First-principles data

Calculations on Zr2SeS5 (Pm) with r²SCAN yield an electronic contribution to the dielectric constant from r2SCAN of 7.26. With r²SCAN, we obtain for Sr2YNbO6 (Fm-3m) an electronic contribution to the dielectric constant from r2SCAN of 4.20. With r²SCAN, we obtain for orthorhombic Rb2CdO2 (Pbcn) an electronic contribution to the dielectric constant from r2SCAN of 3.43. With r²SCAN, we obtain for hexagonal NaNbS2 (P6_3/mmc) an electronic contribution to the dielectric constant from r2SCAN of 10.80. With r²SCAN, we obtain for tetragonal Li2InAlTe4 (I-4) an electronic contribution to the dielectric constant from r2SCAN of 6.02. With r²SCAN, we obtain for cubic K2Pb2O3 (I2_13) an electronic contribution to the dielectric constant from r2SCAN of 4.68. With r²SCAN, we obtain for monoclinic BiSe2 (C2/m) an electronic contribution to the dielectric constant from r2SCAN of 16.11. With r²SCAN, we obtain for tetragonal GaTiTaO6 (P4_2nm) an electronic contribution to the dielectric constant from r2SCAN of 5.48. Calculations on LaPr3Ga4O12 (Pm) with r²SCAN yield an electronic contribution to the dielectric constant from r2SCAN of 4.55. Calculations on trigonal HfZr2Se6 (P-3m1) with r²SCAN yield an electronic contribution to the dielectric constant from r2SCAN of 10.28. Calculations on orthorhombic SrCaMgBi2 (Cmc2_1) with r²SCAN yield an electronic contribution to the dielectric constant from r2SCAN of 10.67. With r²SCAN, we obtain for tolovkite (IrSbS) (P2_13) an electronic contribution to the dielectric constant from r2SCAN of 14.56.